crystal & system & theory & remark & log10 uptake rate on Ru(0001) minus log10 uptake rate on SiOCH at 150 °C & log10 uptake rate on Ru(0001) minus log10 uptake rate on SiOCH at 250 °C & log10 uptake rate on Ru(0001) minus log10 uptake rate on SiOCH at 350 °C \\
\hline
bare Ru(0001) versus methylated amorphous SiO2 (a model of SiOCH), with 2.8 Si-CH3 and 1.4 OH per nm² & initial uptake of bis(cyclopentadienyl)ruthenium after the inhibitor acetylacetone (enol) (100 Pa; a layer with a one-molecule gap in each cell wherever it stays), precursor at 10 Pa & transition-state theory on rev-vdW-DF2//r²SCAN+rVV10 (no better than guessing on published processes) & this method missed its lab check on sticking probabilities; first steps on ideal surfaces, not a film's selectivity; one patch of a glass that a learned potential made; the slab may have a lower form; this approach missed its lab check on selectivity; uptake on Ru(0001) may be too high; uptake on SiOCH may be too low & 22.3 & 17.2 & 14.0 \\